Computed values

1. tantalum (Im-3m, No. 229), migration of a substitutional Sb impurity atom into a neighboring V_Ta, jump vector (0.5, 0.5, 0.5) in fractional coordinates, jump length 2.86 Å: RPBE (remark: not checked against measurements) migration barrier 0.54 eV